Simulation summary

| formula | case | theory | remark | effective coordination number in cation layer 1 (counted from the surface, mean of both faces) | effective coordination number in cation layer 2 (counted from the surface, mean of both faces) | effective coordination number in cation layer 3 (counted from the surface, mean of both faces) | effective coordination number in cation layer 4 (counted from the surface, mean of both faces) |
|---|---|---|---|---|---|---|---|
| T-phase (P42/nmc) HfO₂ (100) film with 8 layers of metal ions and vacuum on both sides | Miller indices referred to a 3.6 × 3.6 × 5.2 Å cell, 3 HCl adsorbed per 37 Å² surface cell on each side | r2SCAN+rVV10 | not checked against measurements | 6.4 | 7.1 | 6.8 | 6.8 |